1. bare W(110) slab, HfCl4 adsorbed on a full inhibitor layer of imidazole (bound by imidazole → C3H3N2* + ½ H2; 6.1 per nm²), less one molecule per cell,, 1.48 nm² periodic slab model: transition-state theory on rev-vdW-DF2//r2SCAN+rVV10 (remark: not checked against measurements; the inhibitors move aside, over an unknown barrier; with estimated vibrations) Arrhenius activation energy of molecular desorption at 250 °C 1.05 eV, log10[k_des,mol (s⁻¹)] at 150 °C 5.8, log10[k_des,mol (s⁻¹)] at 250 °C 8.2, log10[k_des,mol (s⁻¹)] at 350 °C 9.8
2. clean (100)-oriented TiN surface, RuO4 adsorbed on a full inhibitor layer of methanesulfonic acid (bound by MeSO3H → CH3SO3* + ½ H2; 5.6 per nm²), less one molecule per cell,, 1.78 nm² periodic slab model: transition-state theory on r2SCAN+rVV10 (remark: not checked against measurements; with estimated vibrations) Arrhenius activation energy of molecular desorption at 250 °C 4.59 eV, log10 A (s⁻¹), molecular desorption, 250 °C 16.8, log10[k_des,mol (s⁻¹)] at 150 °C -37.8, log10[k_des,mol (s⁻¹)] at 250 °C -27.4, log10[k_des,mol (s⁻¹)] at 350 °C -20.3
3. hydroxylated monoclinic HfO2(-111), with 2.3 terminal OH and 2.3 bridging OH per nm², MoO2Cl2 adsorbed on a full inhibitor layer of (dimethylamino)trimethylsilane (bound by SiMe3(NMe2) + H* → SiC3H9* + C2H7N; 3.1 per nm²), less one molecule per cell,, 1.31 nm² cell: transition-state theory on rev-vdW-DF2//r2SCAN+rVV10 (remark: not checked against measurements; the reference layer relaxed to a lower form; with estimated vibrations) Arrhenius activation energy of molecular desorption at 400 °C 1.40 eV, log10[k_des,mol (s⁻¹)] at 250 °C 3.5, log10[k_des,mol (s⁻¹)] at 400 °C 6.6, log10[k_des,mol (s⁻¹)] at 550 °C 8.5
4. methyl-terminated amorphous SiO2 with residual OH (2.8 Si-CH3 and 1.4 OH per nm²), a model of SiOCH, reaction O-[C3H9Si]* + Cu(dmap)2 → O-Cu(dmap)* + [C3H9Si]dmap (Cu(dmap)2 = bis(1-dimethylamino-2-propoxo)copper) at a full inhibitor layer of (dimethylamino)trimethylsilane (bound by SiMe3(NMe2) + H* → SiC3H9* + C2H7N; 0.7 per nm²), at a gas pressure of 10 Pa, in a 1.45 nm² simulation cell: transition-state theory on HSE06-D3(BJ)//r2SCAN+rVV10 (remark: not checked against measurements; one patch of a glass that a learned potential made; the slab may have a lower form; with estimated vibrations) log10(k/s⁻¹) from the adsorbed state at 250 °C -2.8